First-principles data

MgGeF6 (magnesium hexafluorogermanate) [R-3] / DFT-r2SCAN / average phonon frequency of the Mg atoms: 338 cm-1 / average phonon frequency of the Ge atoms: 321 cm-1 / average phonon frequency of the F atoms: 343 cm-1